DFT results

| compound | symmetry | case | functional | remark | highest phonon wavenumber at q = 0 (without LO–TO splitting) [1/cm] |
|---|---|---|---|---|---|
| Mo$_2$N (dimolybdenum nitride) | P$\bar{3}$1m | on the lattice of Ta2N | DFT (r2SCAN) | without LO-TO splitting | 509 |
| Ba$_2$ZnH$_6$ | P$\bar{3}$m1 | -1.2% biaxial strain in the (0001) plane | DFT (PBEsol) | without LO-TO splitting | 1216 |
| RbKPdBr$_4$ | Pmmm | at 1.5 GPa | DFT (PBEsol) | without LO-TO splitting | 262 |
| MnCoAl | P4/nmm | - | DFT (PBEsol) | without LO-TO splitting | 360 |
| SrNbNO2 | P4mm | - | DFT (PBEsol) | without LO-TO splitting | 782 |
| NbVMo$_2$ | Fm$\bar{3}$m | - | hybrid DFT (HSE06) | without LO-TO splitting | 284 |
| cubic titanium trialuminide | - | - | hybrid DFT (HSE06) | without LO-TO splitting | 354 |
| NaScSeTe | R3m | - | PET-MAD-S 1.6+D3(BJ) (machine-learned potential) | without LO-TO splitting | 283 |
| Mg$_2$GeZnO$_4$ | Pmm2 | on the lattice of Mg2SnZnO4 | DFT (PBEsol) | without LO-TO splitting | 552 |
| WNi$_2$ | Immm | - | hybrid DFT (HSE06) | without LO-TO splitting | 274 |
| Ba$_2$RuZnO$_6$ | Fm$\bar{3}$m | +2% uniaxial strain along [111] | DFT (r2SCAN) | not the ground state; without LO-TO splitting | 706 |
| CaHgO$_2$ | P6$_3$/mmc | - | r²SCAN+D3(BJ)-ATM | without LO-TO splitting | 741 |
| Ag$_3$Tl$_2$BiO$_6$ | C2/m | +1.6% biaxial strain in the (100) plane, other dimensions held | PET-OMAD-S (machine-learned potential) | without LO-TO splitting | 501 |
| CuAlI$_4$ | I$\bar{4}$ | - | DFT (PBEsol) | without LO-TO splitting | 322 |
| Zr$_2$N | I4$_1$/amd | - | DFT (r2SCAN) | without LO-TO splitting | 516 |
| HfNbRuCu | Pmmm | - | DFT (PBEsol) | without LO-TO splitting | 214 |
| IrAg$_2$Cu$_3$ | P2/m | - | SevenNet-l3i5 (machine-learned potential) | without LO-TO splitting | 215 |
| Sn$_4$PbSeTe$_4$ | R3m | - | SevenNet-0 (machine-learned potential) | without LO-TO splitting | 148 |
| BaAgSnSb | Cmcm | on the lattice of BaCuSnSb | MACE-MPA-0 (machine-learned potential) | without LO-TO splitting | 186 |
| MgGaAlSeSTe2 | P1 | - | DFT (r2SCAN) | without LO-TO splitting | 404 |
| ordered Mg$_{0.5}$Cd$_{0.5}$Sc | P4/mmm | on the lattice of MgSc2In | DFT (PBEsol) | without LO-TO splitting | 273 |
| ZnAl$_2$ZrN$_4$ | Pm | - | hybrid DFT (HSE06) | without LO-TO splitting | 775 |
| Ga4Al4P3As5 | Cm | - | DFT (r2SCAN) | without LO-TO splitting | 435 |
| CdZnSeTe | I212121 | at 8 GPa | DFT (r2SCAN) | without LO-TO splitting | 249 |
| wolframite-type gallium tantalate | - | +2.4% biaxial strain in the (001) plane, other dimensions held | hybrid DFT (HSE06) | without LO-TO splitting | 801 |
| LaNiO$_4$ | P$\bar{1}$ | - | PET-OMat-S (machine-learned potential) | without LO-TO splitting | 816 |
| Sr$_2$CoAuP$_2$ | P$\bar{6}$m2 | - | DFT (PBEsol) | without LO-TO splitting | 329 |
| ordered SrGaAlTe$_{0.5}$S$_{3.5}$ | Cm | +2.4% uniaxial strain along [100], other dimensions held | DFT (r2SCAN) | without LO-TO splitting | 461 |
| Ag2ZnPbS4 | I-42m | at 3 GPa | PET-OMat-S (machine-learned potential) | without LO-TO splitting | 294 |
| HfTiSi | P4/nmm | +2.4% uniaxial strain along [110] | HISS | without LO-TO splitting | 373 |
| BaSr2Tl3S3Cl3 | Cm | +2% biaxial strain in the (001) plane, other dimensions held | DFT (r2SCAN) | without LO-TO splitting | 212 |
| Bi2S2Se | R-3m | +1.6% uniaxial strain along [1-100] | rVV10 | without LO-TO splitting | 238 |